HfTaCoNiSi2 [R3m], temperature: 300 | r²SCAN | lattice thermal conductivity in its best direction at 300 K by the Boltzmann equation in r2SCAN: 23.72 W/(m K) | mean lattice thermal conductivity with one isotope of each element at 300 K by the Boltzmann equation in r2SCAN: 23.65 W/(m K) | share of the heat-carrying phonons' scattering that is by four-phonon collisions at 300 K by the Boltzmann equation in r2SCAN: 2.4 % | free path beyond which half of the heat is carried at 300 K by the Boltzmann equation in r2SCAN: 216.6 nm | lattice thermal conductivity along a at 300 K by the Boltzmann equation in r2SCAN: 23.72 W/(m K) | lattice thermal conductivity along b at 300 K by the Boltzmann equation in r2SCAN: 23.72 W/(m K)
Ca3ZnAl6O13 [R3m] | r²SCAN | bulk modulus: 105 GPa
wurtzite BeTe [P63mc], temperature: 300 | HSE | lattice thermal conductivity in its best direction at 300 K by the Boltzmann equation in HSE06: 69.32 W/(m K) | mean lattice thermal conductivity with one isotope of each element at 300 K by the Boltzmann equation in HSE06: 144.50 W/(m K) | share of the heat-carrying phonons' scattering that is by four-phonon collisions at 300 K by the Boltzmann equation in HSE06: 10.5 % | free path beyond which half of the heat is carried at 300 K by the Boltzmann equation in HSE06: 149.9 nm | lattice thermal conductivity along a at 300 K by the Boltzmann equation in HSE06: 69.32 W/(m K) | lattice thermal conductivity along b at 300 K by the Boltzmann equation in HSE06: 69.32 W/(m K)
Bi2Sb2Te3 [R-3m] | r2SCAN+rVV10 | density: 7.37 g/cm³ | energy above competing phases: 14 meV/atom | cohesive energy: 2.78 eV/atom | states at Fermi level: 0.02 per eV per atom
CaZr2O2N2 [Pnma] | HSE | highest vibration at Γ, without the longitudinal shift, in HSE06: 823 cm⁻¹ | strength of the strongest infrared line in HSE06: 2456 km/mol per formula unit | strength per volume of all the infrared lines in HSE06: 123.16 km/mol per Å³ | share of the strongest infrared line in the strength of all, in HSE06: 22 % | frequency of the strongest infrared line in HSE06: 219 cm⁻¹
CuMgHg2GaTe5 [C222_1], (150) surface | r2SCAN+rVV10 (remark: perhaps lowered by a distortion) | surface energy: 0.38 J/m²
K5Te [Pmmn], (031) surface | r²SCAN (remark: perhaps lowered by a distortion) | surface energy: 0.11 J/m²
MgAgSb [I-4c2] | r2SCAN+rVV10 | bulk modulus: 66 GPa
MgInGaTe2Se2 [R3m] | HSE | computed least direct gap: 1.88 eV
NaHoF4 [I4/mcm] | r2SCAN0 (remark: 4f moments left out) | net moment: 0.00 μB per atom
CoGaSn [F-43m] | r²SCAN | net moment: 0.00 μB per atom
In4Bi3 [I-43d] | r2SCAN+rVV10 | energy of formation: 0.02 eV per atom
RaSc2O4 [C2/c] | TASK | computed band gap: 4.97 eV
ordered spinel Li2NiGe3O8 | r2SCAN+U (remark: without scattering by spins) | lattice thermal conductivity along a at 300 K by the Boltzmann equation in r2SCAN+U: 14.94 W/(m K) | lattice thermal conductivity along b at 300 K by the Boltzmann equation in r2SCAN+U: 14.94 W/(m K) | lattice thermal conductivity along c at 300 K by the Boltzmann equation in r2SCAN+U: 14.94 W/(m K) | lattice thermal conductivity in its best direction at 300 K by the Boltzmann equation in r2SCAN+U: 14.94 W/(m K) | mean lattice thermal conductivity with one isotope of each element at 300 K by the Boltzmann equation in r2SCAN+U: 15.26 W/(m K)
Lu3Sc2Ge3 [P6_3/mcm] | GGA-PBEsol | shear modulus: 69 GPa | Young's modulus: 164 GPa
Mg3GeBr3 [Pm-3m] | GGA-PBEsol | volume: 24.0 Å³ per atom